Compound & Space group & Functional & Result \\
\hline
Y3Mg3PdAu2 & P-62m & r²SCAN & interband contribution to ε_2 at 3 eV 7.3; interband contribution to ε_2 at 5 eV 6.9 \\
Y2PdAs2 & P63mc & r²SCAN & interband contribution to ε_2 at 3 eV 12; interband contribution to ε_2 at 5 eV 9.3 \\
Ag1 Al2 Pd1 & P4/mmm, #123 & r²SCAN & interband contribution to ε_2 at 0.5 eV 22; interband contribution to ε_2 at 0.75 eV 10; interband contribution to ε_2 at 1 eV 3.0; interband contribution to ε_2 at 1.25 eV 2.0; interband contribution to ε_2 at 1.5 eV 6.1; interband contribution to ε_2 at 2 eV 19 \\
Ir1 Pt2 Te6 & C2/m, #12 & r2SCAN+rVV10 & interband contribution to ε_2 at 3 eV 13; interband contribution to ε_2 at 5 eV 9.4 \\
Ti2Pd3Pt3 & P63/mmc & r²SCAN & interband contribution to ε_2 at 0.5 eV 20; interband contribution to ε_2 at 0.75 eV 23; interband contribution to ε_2 at 1 eV 31; interband contribution to ε_2 at 1.25 eV 35; interband contribution to ε_2 at 1.5 eV 35; interband contribution to ε_2 at 2 eV 43 \\
Mn5 Nb6 Ru1 & Immm, #71 & r²SCAN & interband contribution to ε_2 at 0.5 eV 13; interband contribution to ε_2 at 0.75 eV 15; interband contribution to ε_2 at 1 eV 23; interband contribution to ε_2 at 1.25 eV 26; interband contribution to ε_2 at 1.5 eV 33; interband contribution to ε_2 at 2 eV 47 \\
As1 Ba1 F1 Rh1 & P4/nmm, #129 & r²SCAN & interband contribution to ε_2 at 3 eV 7.4; interband contribution to ε_2 at 5 eV 4.1 \\
Al9 Pd2 Sc3 & Immm, #71 & r²SCAN & interband contribution to ε_2 at 0.5 eV 54; interband contribution to ε_2 at 0.75 eV 42; interband contribution to ε_2 at 1 eV 39; interband contribution to ε_2 at 1.25 eV 38; interband contribution to ε_2 at 1.5 eV 35; interband contribution to ε_2 at 2 eV 25 \\
Cu3 Pd2 Ti2 & C2/m, #12 & r²SCAN & interband contribution to ε_2 at 3 eV 20; interband contribution to ε_2 at 5 eV 8.1 \\
In2 Pt9 Ti1 & P4/mmm, #123 & r²SCAN & interband contribution to ε_2 at 3 eV 18; interband contribution to ε_2 at 5 eV 6.1 \\
La5Ag & P4/mmm & r²SCAN & interband contribution to ε_2 at 0.5 eV 61; interband contribution to ε_2 at 0.75 eV 55; interband contribution to ε_2 at 1 eV 43; interband contribution to ε_2 at 1.25 eV 39; interband contribution to ε_2 at 1.5 eV 30; interband contribution to ε_2 at 2 eV 20 \\
ordered HfGa₀.₅Al₂.₅ & Pbam, #55 & r²SCAN & interband contribution to ε_2 at 0.5 eV 51; interband contribution to ε_2 at 0.75 eV 50; interband contribution to ε_2 at 1 eV 24; interband contribution to ε_2 at 1.25 eV 17; interband contribution to ε_2 at 1.5 eV 13; interband contribution to ε_2 at 2 eV 11 \\
Ge4 Pd3 Pt1 Y2 & P4̄m2, #115 & r²SCAN & interband contribution to ε_2 at 3 eV 8.6; interband contribution to ε_2 at 5 eV 7.6 \\
In1 Ir1 Pd1 Sc1 & F4̄3m, #216 & r²SCAN & interband contribution to ε_2 at 3 eV 11; interband contribution to ε_2 at 5 eV 13 \\
Sc6Sb5Se & C2/m & r²SCAN & interband contribution to ε_2 at 3 eV 13; interband contribution to ε_2 at 5 eV 6.9 \\
O1 Os1 P1 Pr1 & P4/nmm, #129 & r²SCAN & interband contribution to ε_2 at 0.5 eV 0.84; interband contribution to ε_2 at 0.75 eV 2.9; interband contribution to ε_2 at 1 eV 3.6; interband contribution to ε_2 at 1.25 eV 3.5; interband contribution to ε_2 at 1.5 eV 3.9; interband contribution to ε_2 at 2 eV 12 \\